Calculated properties

r2SCAN on HSE06 geometries gives Sc on Hf's site next to a vacancy of O in monoclinic HfO2 (P21/c) (charge 0, spin 1/2, on the O site with 3 Hf at a mean 2.08 Å, about C1 symmetry, nucleus: O with 3 Hf at 2.04 to 2.16 Å, 3.73 Å from the atom with the most spin) a quadrupole coupling eQVzz/h of ¹⁷O of 0.98 MHz and a net spin on the atom (in its Voronoi cell) of 0.034 electrons.

PBEsol on HSE06 geometries gives the Cu–Mg complex (Cu(i)–Mg(Al)) in alpha-Al2O3 (R-3c, #167) (charge -1, spin 1/2, about C3 symmetry, nucleus: O with 3 Al at 1.79 to 1.88 Å and 1 Cu at 2.14 Å, 2.38 Å from the atom with the most spin, mean of 3 alike) (remark: this charge is never the stable one; the sign means little, as η is near 1) a quadrupole coupling eQVzz/h of ¹⁷O of 1.43 MHz.

PBEsol on HSE06 geometries gives an Ag-for-Hf substitution (Ag(Hf)) in ordered Hf0.5Zr0.5O2 (Pc, #7) (polar orthorhombic phase, Hf and Zr in alternate (001) planes, charge -2, spin 1/2, about C1 symmetry, nucleus: O with 2 Zr at 2.12 to 2.19 Å, 1 Hf at 2.19 Å and 1 Ag at 2.21 Å, 2.21 Å from the atom with the most spin) (remark: the sign means little, as η is near 1) a quadrupole coupling eQVzz/h of ¹⁷O of 1.41 MHz.